Computed values

TiAs2-type HfSb2, after r2SCAN structural relaxation, unit cell with c < a < b by r2SCAN with spin–orbit coupling => mean Fermi velocity 3.96 ×10⁵ m/s
elementary step SiCl2CH2CHCH2* + * → SiClCH2CHCH2* + Cl* on NiSi2(111) with Si termination by harmonic transition-state theory on rev-vdW-DF2 (remark: this method missed its lab check on barriers) => log10 of the forward rate constant in s⁻¹ (200 °C) 5.6, log10 of the forward rate constant in s⁻¹ (300 °C) 6.9, log10 of the forward rate constant in s⁻¹ (400 °C) 7.7, log10 of the backward rate constant in s⁻¹ (300 °C, per site at unit coverages) 5.2
gas-phase reaction BF2Cl → BFCl + F by ωB97M(2)//PBE0-D3(BJ) (remark: not checked against measurements) => bond dissociation enthalpy at 298 K 700.1 kJ/mol
a-InGaZnO (In:Ga:Zn = 3:1:2), O atom (of a hydroxyl; neighbours Ga at 1.92 Å (which has 5 O), Zn at 2.07 Å (4 O), In at 2.52 Å (5 O); H at 0.992 Å; 0.99 Å from the defect) at interstitial H (charge +1; as a hydroxyl; nearest metals Zn at 2.3 Å, Ga at 2.4 Å, Zn at 2.7 Å, In at 2.8 Å and Ga at 2.9 Å) by LAK on r2SCAN geometries (remark: such values missed their lab check; a learned potential made the glass) => quadrupole coupling C_Q of ¹⁷O -5.37 MHz, field-gradient asymmetry η 0.51
aqueous conversion of [Zr(C3H3O4)(OH)(H2O)5]²⁺ (dodecahedral, singlet, ligand bound by 2 carboxyl O, protonated at carboxyl O) to [Zr(C3H3O4)(OH)(H2O)4]²⁺ (pentagonal bipyramidal, singlet, ligand bound by 2 carboxyl O, protonated at carboxyl O), balanced by liquid water; ligand, in any protonation state: malonate by LC-ωPBE-D3(BJ)/SMD//B3LYP-D4 with no outer waters (remark: not checked against measurements) => standard Gibbs energy change at 25 °C -10.9 kJ/mol
amorphous Al2O3 with 7.2 OH per nm², tetrakis(dimethylamido)hafnium adsorbed on a full inhibitor layer of butylphosphonic acid (bound by BuPO3H2 + OH* → PC4H10O3* + H2O; 5.4 per nm²), 1.11 nm² cell, gas at 10 Pa by transition-state theory on rev-vdW-DF2//r2SCAN+rVV10 (remark: not checked against measurements; one patch of a glass that a learned potential made; the reference layer relaxed to a lower form; the slab has a lower form; with estimated vibrations) => log10 of the equilibrium fractional coverage by the intact molecule, ignoring reactions (250 °C) -10.4
amorphous indium zinc oxide with an atomic In:Zn ratio of 1:3, O atom (bonded to 1 In and 3 Zn; 3.88 Å from the defect) at interstitial H (charge -1; as a hydroxyl; nearest metals Zn at 2.2 Å, In at 2.4 Å, Zn at 2.5 Å, In at 2.6 Å and Zn at 2.6 Å) by LAK on r2SCAN geometries (remark: such values missed their lab check; a learned potential made the glass; it may ionize in a larger cell; metals trap two of the electrons, and in HSE06 such forms are almost never as stable as charge +1; includes a lasting rearrangement of the glass; the sign means little, as η is near 1) => quadrupole coupling C_Q of ¹⁷O -2.49 MHz
sinoite (Si2N2O), complex of a hydrogen interstitial and an aluminum atom occupying a silicon lattice site, charge -1, spin 1/2, about C1 symmetry, nucleus: Al with 1 O at 1.71 Å and 3 N at 1.83 to 1.84 Å, part of the defect, 3.29 Å from the atom with the most spin by DD-PBE0 on HSE06 geometries (remark: this charge is never the stable one) => quadrupole coupling eQVzz/h of ²⁷Al 2.56 MHz, net spin on the atom (in its Voronoi cell) 0.000 electrons
amorphous form of InGaZnO4, Zn atom (bonded to 4 O at 1.91 to 2.07 Å), quenched structure 1, no defects by LAK on r2SCAN geometries (remark: such values missed their lab check; a learned potential made the glass) => quadrupole coupling C_Q of ⁶⁷Zn 15.6 MHz
α-cristobalite SiO2(101) at a surface fluorine density of 4.9 nm⁻², ligand transfer F* + In(CH3)3 → CH3* + InF(CH3)2, which hands CH3 to a top Si atom (originally bonded to 3 O and 1 F), 1.63 nm² surface cell by RPBE//r2SCAN+rVV10 (remark: not checked against measurements) => adsorption energy before reaction (negative if bound) 0.27 eV, reaction energy (from the separated reactants to the separated products) 0.01 eV, reaction energy (from the separated reactants to the adsorbed products, before desorption) 0.09 eV, desorption energy of the gaseous product -0.07 eV
the gas-phase dissociative electron attachment e⁻ + AlH3(CO) → AlH3⁻ + CO by ωB97M-V//ωB97X-D3(BJ) (remark: not checked against measurements) => thermochemical threshold energy at 0 K 0.14 eV
Zr-substituted InGaZnO4 (R3m, 11.1% of the Zn sublattice, 1.4×10²¹ cm⁻³), crystal with separate Ga and Zn layers, neutral dopants in a periodic supercell, undoped r2SCAN lattice parameters, without SOC by r2SCAN meta-GGA (remark: not checked against measurements) => mean energy of the Zr d level in the conduction band (above the valence band edge) 4.90 eV, bottom of the Zr d level in the conduction band (above the valence band edge) 4.74 eV, top of the Zr d level in the conduction band (above the valence band edge) 5.08 eV, filling of the Zr d level in the conduction band 0.0 %, share on Zr of the Zr d level in the conduction band 61 %
zinc-blende CdS [F-43m, No. 216], carbon atom occupying a sulfur lattice site by r2SCAN with HSE06 band edges (remark: such peaks were too low in GaN) => emission peak if radiative (hole capture at charge -1) 0.75 eV
a-InGaZnO (In:Ga:Zn = 2:1:2), Zn atom (bonded to 4 O at 1.92 to 2.07 Å), quenched structure 1, no defects by HSE06 on r2SCAN geometries (remark: such values missed their lab check; a learned potential made the glass) => quadrupole coupling C_Q of ⁶⁷Zn -23.7 MHz
polar orthorhombic Hf0.5Zr0.5O2 (space group Pca2_1) with 6.25% of the cations replaced by Ga and 3.12% of the anions replaced by F, no applied stress, one SQS realization with cell contents Hf15Zr15Ga2O62F2 by r2SCAN+rVV10 (remark: not checked against measurements) => lattice constant a 5.262 Å, lattice constant b 5.028 Å, lattice constant c 5.056 Å
gas-phase dissociative ionization e⁻ + Mo(NtBu)F → MoF⁺ + NtBu + 2 e⁻ by r2SCAN-D4//ωB97X-D3(BJ) (remark: not checked against measurements) => thermochemical threshold energy at 0 K 12.97 eV
F-terminated Si(100)-(2×1) (one F per dimer atom), surface F atom (bonded to Al of the adsorbate; 1.2 Å below the adsorbate-free surface's top heavy atom) beside reacted AlMe2(OiPr) (turned into C5H13AlFO (with F from the slab, on Si)), adsorbed at an areal density of 0.85/nm² by r2SCAN on r2SCAN+rVV10 geometries (remark: other products may be lower) => Bader charge of F (ground state) -0.89 e, Bader charge of F (with the core hole, counting its charge) -0.08 e
La/Al co-doped CaTiO3 perovskite (1 La replacing Ca and 1 Al replacing Ti per 8 f.u.), single quasirandom supercell, lattice fixed at its zero-stress parameters, P1 symmetry, a ≤ b ≤ c in pseudocubic notation, single-domain state at 0 K by DFT-LDA (remark: the same calculation in r2SCAN+rVV10 missed its lab check; r2SCAN+rVV10 overestimates undoped CaTiO3's permittivity) => permittivity between fields of ±1 MV/cm (along b) 111, polarization induced by 1 MV/cm (along b, in the stiffer sense) 9.59 μC/cm², energy density stored at 1 MV/cm (along b, in the stiffer sense) 4.20 J/cm³, polarization induced by 1 MV/cm (along b, in the softer sense) 9.89 μC/cm², energy density stored at 1 MV/cm (along b, in the softer sense) 4.42 J/cm³
amorphous In-Ga-Zn oxide (In:Ga:Zn = 2:1:1), O atom (bonded to 2 In and 2 Zn; 3.89 Å from the defect) at an O vacancy (charge +2; the missing O was bonded to 2 In and 1 Ga; nearest metals In at 2.2 Å, Ga at 2.7 Å, Zn at 2.7 Å, In at 2.7 Å and Zn at 3.0 Å) by HSE06 on r2SCAN geometries (remark: such values missed their lab check; a learned potential made the glass; the sign means little, as η is near 1) => quadrupole coupling C_Q of ¹⁷O -3.76 MHz
bcc Mo(001) / Al-terminated θ-CuAl2(001) junction, written bottom/top, 4:1 surface unit cells matched, mismatch strain up to 2.5%, each crystal twisted by 45° from the previous one (close-packed rows) by LAK + Landauer transport (remark: the same calculation in r2SCAN missed its lab check on sharp joins of pure metals; an idealized interface) => specific resistance 4.81 fΩ m², mean electron reflection probability (incident from the lower Mo) 86.0 %, mean electron reflection probability (incident from the upper CuAl2) 83.2 %, Landauer conductance per area 0.1757 ×10¹⁵ S/m²
rhombohedral AlF3, nickel atom occupying an aluminum lattice site by HSE06 hybrid DFT (remark: this method missed its lab check on levels) => emission width at 300 K (electron capture at charge 0) 0.85 eV
bimolecular gas-phase insertion step SiCl2 + In(CH3)3 → In(SiCl2CH3)(CH3)2 by ωB97X-D3(BJ) => Hirshfeld charge on the In in the product 0.50 e, Hirshfeld charge on the Si in the product 0.20 e
the reaction Ti(NH2)Cl4* → Ti(NH)Cl4* + H* on N/Ti-terminated TiN(100) by rev-vdW-DF2 => N-H distance in the transition state (breaking bond) 1.42 Å, magnitude of the transition state's imaginary frequency (rigid slab) 1374 cm-1, net Bader charge on the adsorbate in the transition state -1.06 e, zero-point correction to the forward barrier -0.16 eV
RuSi [Pm-3m], cleavage on the (111) plane, cut between atomic planes 0.84 Å apart, with Ru outermost on one side and Si on the other by r2SCAN meta-GGA => traction (at a rigid opening of 1.4 Å) 17.8 GPa, traction (at a rigid opening of 1.9 Å) 9.48 GPa, traction (at a rigid opening of 2.6 Å) 3.54 GPa, traction (at a rigid opening of 3.6 Å) 1.22 GPa